{"formula": "Mg6Se5S", "sg": "C2/m, #12", "xc": "r²SCAN+SOC", "bandgap (r2SCAN, SOC included) [eV]": 2.46}
{"formula": "AgBrCl2", "sg": "R-3m, #166", "xc": "r²SCAN+rVV10 shifted to the HSE06 gap", "ordinary index n_o at 589 nm (E ⊥ c)": 1.89, "refractive index n_c at 589 nm": 3.39}
{"formula": "Fe5P6TeO24", "sg": "P1, #1", "xc": "r²SCAN+U", "single-crystal elastic constant C11 [GPa]": 145, "single-crystal elastic constant C12 [GPa]": 95.0, "single-crystal elastic constant C13 [GPa]": 89.5, "single-crystal elastic constant C22 [GPa]": 174, "single-crystal elastic constant C23 [GPa]": 85.6, "single-crystal elastic constant C33 [GPa]": 201}
{"formula": "Ca2MgAl", "sg": "P4/mmm, #123", "xc": "r2SCAN", "mean net atomic charge of Ca from Bader analysis [e]": 1.24, "mean net atomic charge of Mg from Bader analysis [e]": -0.59, "mean net atomic charge of Al from Bader analysis [e]": -1.89}